DFT results

We ran r2SCAN+rVV10 on La5ZnSe4 (I4/m) and found that its electronic DOS at the Fermi energy is 0.49 per eV per atom. We ran DFT (r2SCAN) on ZrTi2Se4 (C2/m) and found that its magnetic moment at the Zr site is -0.11 μB and its magnetic moment at the Ti site is 0.78 μB. We ran DFT (r2SCAN) on YCoNiGa2 (I-4m2) and found that its V/N is 16.2 Å^3/atom. We ran DFT (r2SCAN) on AgNi4Se8 (F-43m) and found that its avg. Bader charge (Ag) is 0.30 e, its avg. Bader charge (Ni) is 0.52 e and its avg. Bader charge (Se) is -0.30 e.